Simulation summary

formula  space group  system  functional  remark  γ<sub>surf</sub> [J/m²]
ZnRuO<sub>4</sub>(010) slab  P2/c  -  r²SCAN  -  0.59
Mo<sub>3</sub>Fe<sub>3</sub>C(111) slab  Fd-3m  -  r²SCAN  -  2.45
ordered Pb<sub>9</sub>Zr<sub>0.5</sub>Ti<sub>0.5</sub>O<sub>11</sub>(101) slab  I4  -  r²SCAN+rVV10  may be polar  0.71
Ti<sub>6</sub>ZnSb(210) slab  Pm-3  -  r²SCAN  -  1.70
ordered Hg<sub>0.25</sub>Zn<sub>0.75</sub>Se(110) slab  I-42m  -  r²SCAN+rVV10  -  0.48
ScRe<sub>2</sub>O<sub>6</sub>(10-1) slab  P2<sub>1</sub>/c  -  r²SCAN+rVV10  -  2.15
CsSrH<sub>3</sub>(210) slab  Pm-3m  -  r²SCAN+rVV10  -  0.48
TiTaAl<sub>6</sub>(113) slab  P4/mmm  -  r²SCAN  -  1.92
auricupride (Cu<sub>3</sub>Au)  -  (110) surface  r²SCAN  -  1.54
RuAl3  P42/mnm  (001) surface  r²SCAN+rVV10  may be polar  2.13
B2 ScPt(221) slab  Pm-3m  -  r²SCAN+rVV10  -  1.69
CdSiSb2  I-42d  (100) surface  r²SCAN+rVV10  -  0.67
Y<sub>4</sub>Pt<sub>3</sub>Ga(201) slab  Pm  -  r²SCAN  -  1.29
Li<sub>2</sub>CaAg(110) slab  Pnna  -  r²SCAN  -  0.59
Sr<sub>8</sub>Pd<sub>23</sub>MoO<sub>32</sub>(100) slab  I-4m2  -  r²SCAN  -  1.57
Bi<sub>8</sub>In<sub>4</sub>Nb<sub>3</sub>ReO<sub>28</sub>(010) slab  P1  -  r²SCAN  -  0.79
NdRh2P2  #129  (111)-oriented surface  r²SCAN  -  1.16
PbPtTe(110) slab  P2<sub>1</sub>3  -  r²SCAN  -  0.61
GdPd<sub>5</sub>(010) slab  Cmmm  -  r²SCAN  -  1.56
Ti<sub>5</sub>Si<sub>4</sub>(010) slab  Pnma  -  PBEsol  -  2.09
IrO<sub>3</sub>(10-11) slab  R-3c  -  r²SCAN  -  1.19
Sc<sub>2</sub>AuZn(100) slab  P4/mmm  -  r²SCAN+rVV10  -  1.57
Hg8Cd7SbO16  C2/m  (010) surface  r²SCAN  -  0.55
Mg<sub>2</sub>Zn<sub>11</sub>(221) slab  Pm-3  -  r²SCAN  -  0.93